| formula | space group | method | formation energy from the elements [eV per atom] |
|---|---|---|---|
| Li4Ba3Sn8 | C2/m | DFT (r2SCAN) | -0.59 |
| monoclinic MoTaTe4 | Pm | r2SCAN+rVV10 | -0.34 |